TiAuZn (P-62m)
functional: r2SCAN
ρλ product along the least favorable axis: 76.6 ×10⁻¹⁶ Ω m²
spin polarisation of the current: -4 %

Ca3Al3TaSi2O14 (P321)
functional: r²SCAN shifted to the HSE06 gap
energy at which direct absorption first reaches 1 per micrometre: 6.52 eV
theoretical absorption threshold measured from the band-gap energy: 0.09 eV
energy at which direct absorption first reaches 10 per micrometre: 6.52 eV
α_direct at λ = 589 nm: 0.00 per μm
ideal solar cell efficiency η (thickness L = 0.5 μm, direct absorption): 0.0 %

Na6IrO6 (R-3)
functional: r2SCAN
ΔE to next VB (same spin): 0.00 eV

Th5Sc3 (P4/mmm)
functional: r2SCAN
mean net atomic charge of Th from Bader analysis: -0.55 e
mean net atomic charge of Sc from Bader analysis: 0.91 e

TlInF6 (P-31c)
functional: HSE06
theoretical minimum direct energy gap: 4.66 eV
theoretical energy gap including spin-orbit interaction: 4.64 eV
theoretical min. direct gap (incl. SOC): 4.64 eV

BaSr2Te3 (P-3m1)
functional: r²SCAN+rVV10 shifted to the HSE06 gap
theoretical absorption threshold measured from the band-gap energy: 0.67 eV
energy at which direct absorption first reaches 10 per micrometre: 3.14 eV
α_direct at λ = 589 nm: 0.00 per μm
ideal solar cell efficiency η (thickness L = 0.5 μm, direct absorption): 3.3 %

NaCo2F6 (C2/m)
functional: r²SCAN+U
mh* (∥ a): 20 m_e
b-axis hole mass mh,b: 48 m_e

FeRh4Zn3 (Pmmm)
functional: r2SCAN
ωp: 4.64 eV
Fermi velocity vF (rms): 5.24 ×10⁵ m/s
product of electrical resistivity ρ and carrier mean free path λ: 13.3 ×10⁻¹⁶ Ω m²
ωp,min: 2.51 eV
largest principal plasma frequency: 5.95 eV
resistivity scaling figure of merit ρλ for the best axis: 7.76 ×10⁻¹⁶ Ω m²

Tb3Mn2C6 (P63/m)
functional: r2SCAN
enthalpy of formation: -0.37 eV/atom

W2Ni3Si (P63/mmc)
functional: r2SCAN
C11: 492 GPa
C12: 165 GPa
C13: 183 GPa
C33: 549 GPa
C44: 152 GPa

RbCdB3O6 (C2/c)
functional: r2SCAN
electron effective mass at 12° from the normal to the ab plane: 0.48 m_e
electron mass 12° off the a-axis: 0.65 m_e
electron mass parallel to the b-axis: 0.70 m_e

InGaAlSb3 (Imm2)
functional: r²SCAN+rVV10
C44: 36.7 GPa
C55: 36.7 GPa
C66: 19.9 GPa